Simulation summary

1. low-density amorphous InGaZnO4 (4.75 g/cm³), Zn atom (neighbours O at 1.90 and 1.93 Å; nearest metal Zn at 2.74 Å; 2.34 Å from the defect) with the most spin in its sphere at an O vacancy holding one H (charge 0; as H on metal; the missing O was bonded to 1 In and 3 Zn; nearest metals Zn at 1.8 Å, Zn at 1.9 Å, In at 2.1 Å, Zn at 2.3 Å and Zn at 3.4 Å): LAK on r2SCAN geometries (remark: a learned potential made the glass; this form is never the stable one in HSE06) net s spin on the atom (in its PAW sphere) 0.083 electrons, net p spin on the atom (in its PAW sphere) 0.066 electrons, net d spin on the atom (in its PAW sphere) 0.012 electrons